Crystal	Symmetry	Case	Theory	Remark	Result
rock-salt YSe	Fm-3m	r2SCAN structure	r2SCAN + Boltzmann transport with a constant mean free path	this method missed its lab check; the lattice has imaginary phonons at 295 K in one or more functionals	weak-field ordinary Hall coefficient at 295 K -2.35 ×10⁻¹⁰ m³/C
palladium sulfide Pd16S7	I-43m, #217	r2SCAN lattice parameters and atomic positions	r2SCAN with spin–orbit coupling + Boltzmann transport with a constant mean free path	the same calculation in r2SCAN missed its lab check	weak-field ordinary Hall coefficient at 295 K 3.09 ×10⁻¹⁰ m³/C
ScBe5	P6/mmm	r2SCAN structure	r2SCAN + Boltzmann transport with a constant mean free path	this method missed its lab check	ordinary RH (B ∥ a, B → 0, 295 K) 2.36 ×10⁻¹⁰ m³/C; low-field ordinary Hall coefficient RH at 295 K for B ∥ c 0.187 ×10⁻¹⁰ m³/C; orientationally averaged weak-field ordinary Hall coefficient at 295 K 1.64 ×10⁻¹⁰ m³/C
lanthanum nickel silicide LaNi4Si	Cmmm, #65	structure optimized with r2SCAN, axes chosen so that b > a > c	HSE06 + Boltzmann transport with a constant mean free path	the same calculation in r2SCAN missed its lab check	ordinary RH (B ∥ a, B → 0, 295 K) -0.729 ×10⁻¹⁰ m³/C; ordinary low-field Hall coefficient RH for B ∥ b at 295 K (negative for electrons) 0.503 ×10⁻¹⁰ m³/C; low-field ordinary Hall coefficient RH at 295 K for B ∥ c -4.25 ×10⁻¹⁰ m³/C; orientationally averaged weak-field ordinary Hall coefficient at 295 K -1.49 ×10⁻¹⁰ m³/C
intermetallic YPtSn	Pnma, #62	at the r2SCAN equilibrium geometry, lattice constants ordered b < a < c	PBEsol + Boltzmann transport with a constant mean free path	the same calculation in r2SCAN missed its lab check; a component's sign depends on the scattering that is assumed; so anisotropic that a polycrystal's value can lie far from the mean	ordinary RH (B ∥ a, B → 0, 295 K) 5.54 ×10⁻¹⁰ m³/C; ordinary low-field Hall coefficient RH for B ∥ b at 295 K (negative for electrons) -2.22 ×10⁻¹⁰ m³/C; low-field ordinary Hall coefficient RH at 295 K for B ∥ c 2.56 ×10⁻¹⁰ m³/C; orientationally averaged weak-field ordinary Hall coefficient at 295 K 1.96 ×10⁻¹⁰ m³/C
lutetium ruthenium silicide LuRu2Si2	I4/mmm, #139	r2SCAN lattice parameters and atomic positions	r2SCAN + Boltzmann transport with a constant relaxation time	this method missed its lab check on Hall coefficients for a constant mean free path	ordinary RH (B ∥ a, B → 0, 295 K) 2.11 ×10⁻¹⁰ m³/C; low-field ordinary Hall coefficient RH at 295 K for B ∥ c 1.07 ×10⁻¹⁰ m³/C; orientationally averaged weak-field ordinary Hall coefficient at 295 K 1.76 ×10⁻¹⁰ m³/C
titanium germanide Ti5Ge3	P6_3/mcm, #193	r2SCAN lattice parameters and atomic positions	LAK + Boltzmann transport with a constant relaxation time	the same calculation in r2SCAN missed its lab check on Hall coefficients for a constant mean free path; a component's sign depends on the scattering that is assumed	ordinary RH (B ∥ a, B → 0, 295 K) 0.785 ×10⁻¹⁰ m³/C; low-field ordinary Hall coefficient RH at 295 K for B ∥ c 9.53 ×10⁻¹⁰ m³/C; orientationally averaged weak-field ordinary Hall coefficient at 295 K 3.70 ×10⁻¹⁰ m³/C
intermetallic LuCd3	Cmcm, #63	structure optimized with r2SCAN, axes chosen so that b > a > c	r2SCAN + Boltzmann transport with a constant relaxation time	this method missed its lab check on Hall coefficients for a constant mean free path; the mean Hall coefficient's sign depends on the scattering that is assumed	ordinary RH (B ∥ a, B → 0, 295 K) -1.20 ×10⁻¹⁰ m³/C; ordinary low-field Hall coefficient RH for B ∥ b at 295 K (negative for electrons) -0.547 ×10⁻¹⁰ m³/C; low-field ordinary Hall coefficient RH at 295 K for B ∥ c -0.159 ×10⁻¹⁰ m³/C; orientationally averaged weak-field ordinary Hall coefficient at 295 K -0.635 ×10⁻¹⁰ m³/C
CsCl-type TiOs	-	r2SCAN lattice parameters and atomic positions	PBEsol + Boltzmann transport with a constant relaxation time	the same calculation in r2SCAN missed its lab check on Hall coefficients for a constant mean free path	weak-field ordinary Hall coefficient at 295 K 5.24 ×10⁻¹⁰ m³/C
zirconium ruthenium carbide ZrRu3C	Pm-3m, #221	-	r2SCAN + Boltzmann transport with electron-phonon scattering	this method missed its lab check on Hall coefficients for a constant mean free path	weak-field ordinary Hall coefficient at 295 K 11.2 ×10⁻¹⁰ m³/C; phonon-limited Hall mobility μH at 295 K 98 cm2/V·s
Sc5Pt9Si7	P-6	r2SCAN structure	HSE06 + Boltzmann transport with a constant mean free path	the same calculation in r2SCAN missed its lab check; so anisotropic that a polycrystal's value can lie far from the mean	ordinary RH (B ∥ a, B → 0, 295 K) 32.5 ×10⁻¹⁰ m³/C; low-field ordinary Hall coefficient RH at 295 K for B ∥ c -22.8 ×10⁻¹⁰ m³/C; orientationally averaged weak-field ordinary Hall coefficient at 295 K 14.1 ×10⁻¹⁰ m³/C
intermetallic YCd3	Fm-3m, #225	r2SCAN lattice parameters and atomic positions	r2SCAN with spin–orbit coupling + Boltzmann transport with a constant relaxation time	the same calculation in r2SCAN missed its lab check on Hall coefficients for a constant mean free path	weak-field ordinary Hall coefficient at 295 K -4.06 ×10⁻¹⁰ m³/C
cementite-type Pd3Si	-	structure optimized with r2SCAN, axes chosen so that b > a > c	r2SCAN + Boltzmann transport with a constant relaxation time	this method missed its lab check on Hall coefficients for a constant mean free path	ordinary RH (B ∥ a, B → 0, 295 K) 13.1 ×10⁻¹⁰ m³/C; ordinary low-field Hall coefficient RH for B ∥ b at 295 K (negative for electrons) -9.63 ×10⁻¹⁰ m³/C; low-field ordinary Hall coefficient RH at 295 K for B ∥ c 8.70 ×10⁻¹⁰ m³/C; orientationally averaged weak-field ordinary Hall coefficient at 295 K 4.05 ×10⁻¹⁰ m³/C
barium palladium antimonide BaPd2Sb2	I4/mmm, #139	r2SCAN lattice parameters and atomic positions	LAK + Boltzmann transport with a constant relaxation time	the same calculation in r2SCAN missed its lab check on Hall coefficients for a constant mean free path; without dispersion, so weakly bound layers or chains may lie too far apart	ordinary RH (B ∥ a, B → 0, 295 K) 2.43 ×10⁻¹⁰ m³/C; low-field ordinary Hall coefficient RH at 295 K for B ∥ c -0.657 ×10⁻¹⁰ m³/C; orientationally averaged weak-field ordinary Hall coefficient at 295 K 1.40 ×10⁻¹⁰ m³/C
intermetallic TaRh2	Pnma, #62	at the r2SCAN equilibrium geometry, lattice constants ordered b < a < c	LAK + Boltzmann transport with a constant mean free path	the same calculation in r2SCAN missed its lab check	ordinary RH (B ∥ a, B → 0, 295 K) 2.31 ×10⁻¹⁰ m³/C; ordinary low-field Hall coefficient RH for B ∥ b at 295 K (negative for electrons) 9.34 ×10⁻¹⁰ m³/C; low-field ordinary Hall coefficient RH at 295 K for B ∥ c 16.7 ×10⁻¹⁰ m³/C; orientationally averaged weak-field ordinary Hall coefficient at 295 K 9.46 ×10⁻¹⁰ m³/C
titanium iridium silicide TiIrSi	Pnma, #62	at the r2SCAN equilibrium geometry, lattice constants ordered b < a < c	PBEsol + Boltzmann transport with a constant mean free path	the same calculation in r2SCAN missed its lab check; a component's sign depends on the scattering that is assumed	ordinary RH (B ∥ a, B → 0, 295 K) -1.34 ×10⁻¹⁰ m³/C; ordinary low-field Hall coefficient RH for B ∥ b at 295 K (negative for electrons) 0.612 ×10⁻¹⁰ m³/C; low-field ordinary Hall coefficient RH at 295 K for B ∥ c -0.275 ×10⁻¹⁰ m³/C; orientationally averaged weak-field ordinary Hall coefficient at 295 K -0.335 ×10⁻¹⁰ m³/C
RbAg5Se3	P4/nbm	r2SCAN structure	PBEsol + Boltzmann transport with a constant relaxation time	the same calculation in r2SCAN missed its lab check on Hall coefficients for a constant mean free path; its Fermi surface is small, so slight doping could change this greatly; a component's sign depends on the scattering that is assumed; so anisotropic that a polycrystal's value can lie far from the mean	ordinary RH (B ∥ a, B → 0, 295 K) -163 ×10⁻¹⁰ m³/C; low-field ordinary Hall coefficient RH at 295 K for B ∥ c -114 ×10⁻¹⁰ m³/C; orientationally averaged weak-field ordinary Hall coefficient at 295 K -147 ×10⁻¹⁰ m³/C
rock-salt YTe	Fm-3m, #225	r2SCAN lattice parameters and atomic positions	PBEsol + Boltzmann transport with a constant relaxation time	the same calculation in r2SCAN missed its lab check on Hall coefficients for a constant mean free path; without dispersion, so weakly bound layers or chains may lie too far apart; the lattice has imaginary phonons at 295 K in one or more functionals	weak-field ordinary Hall coefficient at 295 K -2.79 ×10⁻¹⁰ m³/C
intermetallic HfOs	Pm-3m, #221	r2SCAN lattice parameters and atomic positions	r2SCAN + Boltzmann transport with a constant relaxation time	this method missed its lab check on Hall coefficients for a constant mean free path	weak-field ordinary Hall coefficient at 295 K 7.03 ×10⁻¹⁰ m³/C
intermetallic Ta2Co	I4/mcm, #140	r2SCAN lattice parameters and atomic positions	r2SCAN with spin–orbit coupling + Boltzmann transport with a constant relaxation time	the same calculation in r2SCAN missed its lab check on Hall coefficients for a constant mean free path	ordinary RH (B ∥ a, B → 0, 295 K) 3.98 ×10⁻¹⁰ m³/C; low-field ordinary Hall coefficient RH at 295 K for B ∥ c -2.08 ×10⁻¹⁰ m³/C; orientationally averaged weak-field ordinary Hall coefficient at 295 K 1.96 ×10⁻¹⁰ m³/C
lanthanum rhodium silicide LaRhSi3	I4mm, #107	r2SCAN lattice parameters and atomic positions	PBEsol + Boltzmann transport with a constant mean free path	the same calculation in r2SCAN missed its lab check	ordinary RH (B ∥ a, B → 0, 295 K) 0.349 ×10⁻¹⁰ m³/C; low-field ordinary Hall coefficient RH at 295 K for B ∥ c 3.13 ×10⁻¹⁰ m³/C; orientationally averaged weak-field ordinary Hall coefficient at 295 K 1.28 ×10⁻¹⁰ m³/C
D0a NbPt3	-	r2SCAN-relaxed structure, a < c < b	HSE06 + Boltzmann transport with a constant mean free path	the same calculation in r2SCAN missed its lab check; so anisotropic that a polycrystal's value can lie far from the mean	ordinary RH (B ∥ a, B → 0, 295 K) 3.37 ×10⁻¹⁰ m³/C; ordinary low-field Hall coefficient RH for B ∥ b at 295 K (negative for electrons) 5.74 ×10⁻¹⁰ m³/C; low-field ordinary Hall coefficient RH at 295 K for B ∥ c 2.04 ×10⁻¹⁰ m³/C; orientationally averaged weak-field ordinary Hall coefficient at 295 K 3.72 ×10⁻¹⁰ m³/C
molybdenum ruthenium boride Mo2RuB2	Pnnm, #58	structure optimized with r2SCAN, axes chosen so that b > a > c	r2SCAN with spin–orbit coupling + Boltzmann transport with a constant relaxation time	the same calculation in r2SCAN missed its lab check on Hall coefficients for a constant mean free path; the mean Hall coefficient's sign depends on the scattering that is assumed; so anisotropic that a polycrystal's value can lie far from the mean	ordinary RH (B ∥ a, B → 0, 295 K) -2.48 ×10⁻¹⁰ m³/C; ordinary low-field Hall coefficient RH for B ∥ b at 295 K (negative for electrons) 0.476 ×10⁻¹⁰ m³/C; low-field ordinary Hall coefficient RH at 295 K for B ∥ c 0.770 ×10⁻¹⁰ m³/C; orientationally averaged weak-field ordinary Hall coefficient at 295 K -0.410 ×10⁻¹⁰ m³/C
niobium ruthenium phosphide NbRuP	Pnma, #62	at the r2SCAN equilibrium geometry, lattice constants ordered b < a < c	PBEsol + Boltzmann transport with a constant relaxation time	the same calculation in r2SCAN missed its lab check on Hall coefficients for a constant mean free path; so anisotropic that a polycrystal's value can lie far from the mean	ordinary RH (B ∥ a, B → 0, 295 K) -0.344 ×10⁻¹⁰ m³/C; ordinary low-field Hall coefficient RH for B ∥ b at 295 K (negative for electrons) -11.3 ×10⁻¹⁰ m³/C; low-field ordinary Hall coefficient RH at 295 K for B ∥ c -12.8 ×10⁻¹⁰ m³/C; orientationally averaged weak-field ordinary Hall coefficient at 295 K -8.12 ×10⁻¹⁰ m³/C
NaCl-type YP	-	-	r2SCAN + Boltzmann transport with electron-phonon scattering	this method missed its lab check on Hall coefficients for a constant mean free path	weak-field ordinary Hall coefficient at 295 K -20.7 ×10⁻¹⁰ m³/C; phonon-limited Hall mobility μH at 295 K 55 cm2/V·s
tantalum cobalt boride TaCoB2	Pnma, #62	at the r2SCAN equilibrium geometry, lattice constants ordered b < a < c	r2SCAN + Boltzmann transport with a constant mean free path	this method missed its lab check; a component's sign depends on the scattering that is assumed; the bands' parts of the mean Hall coefficient nearly cancel, so unequal scattering could change even its sign	ordinary RH (B ∥ a, B → 0, 295 K) 10.8 ×10⁻¹⁰ m³/C; ordinary low-field Hall coefficient RH for B ∥ b at 295 K (negative for electrons) 4.08 ×10⁻¹⁰ m³/C; low-field ordinary Hall coefficient RH at 295 K for B ∥ c 0.561 ×10⁻¹⁰ m³/C; orientationally averaged weak-field ordinary Hall coefficient at 295 K 5.16 ×10⁻¹⁰ m³/C
LuIr2	Fd-3m	r2SCAN structure	PBEsol + Boltzmann transport with a constant mean free path	the same calculation in r2SCAN missed its lab check; the mean Hall coefficient's sign depends on the scattering that is assumed	weak-field ordinary Hall coefficient at 295 K 3.67 ×10⁻¹⁰ m³/C
intermetallic Y3Pt2Ga9	Immm, #71	r²SCAN geometry, a < b < c setting	PBEsol + Boltzmann transport with a constant mean free path	the same calculation in r2SCAN missed its lab check; a component's sign depends on the scattering that is assumed; so anisotropic that a polycrystal's value can lie far from the mean	ordinary RH (B ∥ a, B → 0, 295 K) 4.72 ×10⁻¹⁰ m³/C; ordinary low-field Hall coefficient RH for B ∥ b at 295 K (negative for electrons) 1.14 ×10⁻¹⁰ m³/C; low-field ordinary Hall coefficient RH at 295 K for B ∥ c -0.597 ×10⁻¹⁰ m³/C; orientationally averaged weak-field ordinary Hall coefficient at 295 K 1.75 ×10⁻¹⁰ m³/C
tin tantalum sulfide SnTa3S6	P6_3/mcm, #193	r2SCAN lattice parameters and atomic positions	HSE06 + Boltzmann transport with a constant mean free path	the same calculation in r2SCAN missed its lab check; so anisotropic that a polycrystal's value can lie far from the mean	ordinary RH (B ∥ a, B → 0, 295 K) 10.4 ×10⁻¹⁰ m³/C; low-field ordinary Hall coefficient RH at 295 K for B ∥ c 15.8 ×10⁻¹⁰ m³/C; orientationally averaged weak-field ordinary Hall coefficient at 295 K 12.2 ×10⁻¹⁰ m³/C
intermetallic LaSn	Cmcm, #63	unit cell chosen so that c < a < b	r2SCAN + Boltzmann transport with electron-phonon scattering	this method missed its lab check on Hall coefficients for a constant mean free path; so anisotropic that a polycrystal's value can lie far from the mean	ordinary RH (B ∥ a, B → 0, 295 K) 2.76 ×10⁻¹⁰ m³/C; ordinary low-field Hall coefficient RH for B ∥ b at 295 K (negative for electrons) 9.37 ×10⁻¹⁰ m³/C; low-field ordinary Hall coefficient RH at 295 K for B ∥ c 6.28 ×10⁻¹⁰ m³/C; orientationally averaged weak-field ordinary Hall coefficient at 295 K 6.14 ×10⁻¹⁰ m³/C; μ_Hall (295 K, e-ph scattering only, from direction-averaged quantities) 9.6 cm2/V·s
CsCl-type IrGa	Pm-3m	r2SCAN structure	HSE06 + Boltzmann transport with a constant mean free path	the same calculation in r2SCAN missed its lab check; the mean Hall coefficient's sign depends on the scattering that is assumed	weak-field ordinary Hall coefficient at 295 K -0.050 ×10⁻¹⁰ m³/C
HfSb	P213	r2SCAN structure	r2SCAN + Boltzmann transport with a constant relaxation time	this method missed its lab check on Hall coefficients for a constant mean free path; the mean Hall coefficient's sign depends on the scattering that is assumed	weak-field ordinary Hall coefficient at 295 K -0.521 ×10⁻¹⁰ m³/C